Computed values

## CoMo [No. 221]
r2SCAN+rVV10 results
remark: not the ground state; doubtful
Fermi velocity averaged over the Fermi surface: 5.083 10⁵ m/s
G_H: 52.96 GPa
isotropic Young's modulus in the Voigt–Reuss–Hill (VRH) scheme: 148.1 GPa
second-order elastic constant C11: 252.2 GPa
second-order elastic constant C12: 238.0 GPa
second-order elastic constant C44: 144.1 GPa

## L12 Au3Ni [No. 221]
PBE results
Fermi velocity averaged over the Fermi surface: 4.368 10⁵ m/s

## RuPtPdNi [No. 47], shear strain of +4.5% between the [001] and [010] directions
PW91 results
remark: doubtful
Fermi velocity averaged over the Fermi surface: 2.793 10⁵ m/s

## CuIn [No. 221]
LDA results
remark: doubtful
Fermi velocity averaged over the Fermi surface: 11.52 10⁵ m/s

## SnGe [No. 12]
LDA results
remark: doubtful
Fermi velocity averaged over the Fermi surface: 8.909 10⁵ m/s

## SrSi2 [P-3m1]
PBEsol results
remark: doubtful
Fermi velocity averaged over the Fermi surface: 6.230 10⁵ m/s

## 4H-Au [No. 194]
PBE results
remark: doubtful
Fermi velocity averaged over the Fermi surface: 12.48 10⁵ m/s

## rocksalt ZrN
SCAN results
remark: doubtful
Fermi velocity averaged over the Fermi surface: 10.49 10⁵ m/s

## ZrMoN2 [P-3m1]
LDA results
Fermi velocity averaged over the Fermi surface: 3.372 10⁵ m/s

## CsCl-type AlRh
PBE results
Fermi velocity averaged over the Fermi surface: 4.872 10⁵ m/s
G_H: 90.77 GPa
isotropic Young's modulus in the Voigt–Reuss–Hill (VRH) scheme: 235.8 GPa
second-order elastic constant C11: 287.9 GPa
second-order elastic constant C12: 149.4 GPa
second-order elastic constant C44: 108.8 GPa

## Co3Fe [Pm-3m]
PBEsol results
remark: doubtful
Fermi velocity averaged over the Fermi surface: 2.929 10⁵ m/s

## L12 TiPt3 [No. 221]
PBEsol results
Fermi velocity averaged over the Fermi surface: 2.774 10⁵ m/s